Simulation summary

Br trapped at a vacancy of C in TaC in Fm-3m was studied in r²SCAN (remark: not checked against measurements; the small cell strains the interstitial, raising its energy), where its log10 of the vacancy concentration per host atom required to trap 50% of the Br at 100 °C equals -74.7, its log10 of the vacancy concentration per host atom required to trap 50% of the Br at 400 °C equals -41.1 and its log10 of the vacancy concentration per host atom required to trap 50% of the Br at 800 °C equals -25.5.
Within r²SCAN, Br trapped at a vacancy of N in WN in Pm-3m (remark: not checked against measurements; the lowest interstitial has a host atom off its site, which may take a high barrier to reach; in the undisturbed crystal it would dissolve less, bind to vacancies much more strongly and perhaps move faster; the small cell strains the interstitial, raising its energy; the small cell strains the trapped impurity, raising its energy) is found to have a log10 of the vacancy concentration per host atom required to trap 50% of the Br at 100 °C of -39.1, a log10 of the vacancy concentration per host atom required to trap 50% of the Br at 400 °C of -21.3 and a log10 of the vacancy concentration per host atom required to trap 50% of the Br at 800 °C of -13.0.
One Br atom captured by the Ti monovacancy in hexagonal Ti₅Si₃ (pentatitanium trisilicide) in P6₃/mcm (lowest-energy Ti site) was studied in PBEsol on rescaled r2SCAN geometries (remark: not checked against measurements; includes the vacancy's move to another kind of site), where its log10 of the vacancy concentration per host atom required to trap 50% of the Br at 100 °C equals -6.0, its log10 of the vacancy concentration per host atom required to trap 50% of the Br at 400 °C equals -4.1 and its log10 of the vacancy concentration per host atom required to trap 50% of the Br at 800 °C equals -3.1.
Within RPBE on rescaled r2SCAN geometries, Br trapped at a vacancy of Mo in MoN in Pnma (remark: not checked against measurements; the small cell strains the interstitial, raising its energy; the small cell strains the trapped impurity, raising its energy) is found to have a log10 of the vacancy concentration per host atom required to trap 50% of the Br at 100 °C of -31.7, a log10 of the vacancy concentration per host atom required to trap 50% of the Br at 400 °C of -17.7 and a log10 of the vacancy concentration per host atom required to trap 50% of the Br at 800 °C of -11.2.